Simulation summary

α-cristobalite SiO2(101) with 4.9 single silanols per nm², band of the O-H stretch of OH bonded to Si (one mode per cell) at the reacting site before the step O-SiMe3* + SiH2(NEt2)2 → O-SiH2(NEt2)* + SiMe3(NEt2) (earlier: SiMe3(NMe2) binds at O-H and loses NMe2 as HNMe2), 1.6 nm² cell / r2SCAN+rVV10 (remark: not checked against measurements) / IR intensity per cell with the field normal to the surface: 29 km/mol
monoclinic ZrO2 in P21/c, V_O–Ca_Zr complex, charge +1, spin 1/2, on the O site with 3 Zr at a mean 2.09 Å, about C1 symmetry, nucleus: O with 3 Zr at 2.03 to 2.17 Å, 2.96 Å from the atom with the most spin / DFT-HSE06 (remark: this charge is never the stable one) / smallest-magnitude principal value of the ¹⁷O hyperfine tensor: 0.54 MHz / ¹⁷O A-tensor eigenvalue of intermediate magnitude: 0.91 MHz / principal component of A(¹⁷O) with the largest absolute value: -10.2 MHz / core correction A1c to the ¹⁷O Fermi-contact hyperfine coupling: 2.96 MHz
clean rutile GeO2 (110) surface, ordered monolayer of the amine C18H39N (R-NH2 → RNH2*, R = octadecyl), 3.74 × 10¹⁴ molecules/cm², 2 per cell / r2SCAN+rVV10 on rev-vdW-DF2 geometries (remark: this kind of calculation missed its lab check; sensitive to the slab's thickness; such changes were mostly too negative) / surface-dipole contribution to the work function change on coating (vacuum-level step, no band bending): -3.32 eV
penetration of atomic oxygen into the scandium-terminated (010) surface of ScSi, axes c < a < b, the most weakly bound atom of an adsorbed layer of 5.2 O atoms/nm² (3 per cell), with the others left on the surface, from its most stable site up to 2.15 Å deep to that 2.15 to 4.3 Å deep / r2SCAN+rVV10 + harmonic transition-state theory on rescaled rev-vdW-DF2 geometries and vibrations (remark: not checked against measurements; rough, as the saddle is mainly a motion of other atoms; the saddle leads to a state with a displaced host atom) / decimal logarithm of the rate constant k in reciprocal seconds at 200 °C: 3.1 / decimal logarithm of the rate constant k in reciprocal seconds at 300 °C: 4.9 / decimal logarithm of the rate constant k in reciprocal seconds at 400 °C: 6.2